DFT results

crystal; functional; remark; migration barrier of the pair of substitutional Mg and a vacancy on Al sites (along [1-10]) [eV]; migration barrier of the pair of substitutional Mg and a vacancy on Al sites (along [11-6]) [eV]
Mg diffusion along the Σ19 (331)[1-10] symmetric tilt grain boundary in fcc Al; DFT (PBEsol); the same calculation in r2SCAN missed its lab check; 0.81; 1.10